| compound | symmetry | functional | formation energy per atom [eV atom⁻¹] |
|---|---|---|---|
| (S8)3(PBr3) | R3m | r2SCAN+rVV10 | -0.06 |
| rhombohedral Ca$_{3}$Ni$_{7}$Sn$_{2}$ | No. 166 | DFT-r2SCAN | -0.16 |
| Au13Ge2 | P-1 | DFT-r2SCAN | 0.07 |
| Au2BiSb3 | R-3 | r2SCAN+rVV10 | -0.04 |
| monoclinic CuTi(PO$_{4}$)$_{2}$ | No. 11 | r2SCAN+U | -2.43 |
| LaRhCuP2 | I-4m2 | DFT-r2SCAN | -0.99 |
| trigonal Sc$_{3}$ZrC$_{2}$Sb$_{2}$ | No. 156 | DFT-r2SCAN | -0.87 |
| triclinic C$_{17}$H$_{20}$O$_{3}$ | No. 2 | r2SCAN+rVV10 | -0.20 |
| cubic Ac$_{3}$SnN | No. 221 | r2SCAN+rVV10 | -0.97 |
| K4OF2 | Pbam | DFT-r2SCAN | -2.14 |
| orthorhombic NaCuNpTe$_{3}$ | No. 63 | r2SCAN+rVV10 | -0.89 |
| orthorhombic La$_{2}$SnSi$_{2}$ | No. 65 | DFT-r2SCAN | -0.79 |